[PBEsol] tetragonal Ti2IrSi2(100) [P4/mbm, No. 127], slab thickness = 9.1 Å: electron work function = 4.27 eV
[HSE06] tetragonal FeCo3 [I4/mmm, No. 139], neutral O interstitial, 32 atoms per supercell (remark: doubtful): net magnetic moment of the simulation cell (spin only) = 69.35 Bohr magnetons
[HSE06] orthorhombic ordered Sc0.625In0.375N [Amm2, No. 38], neutral Sc vacancy (site 3 of 3), 32 atoms per supercell: calculated occupied-unoccupied gap = 0.000 eV
[r2SCAN+D4] monoclinic BiIn2SbTe6 [Pm, No. 6], 2D sheet, 1-layer-thick film: enthalpy of formation = -0.24 eV/atom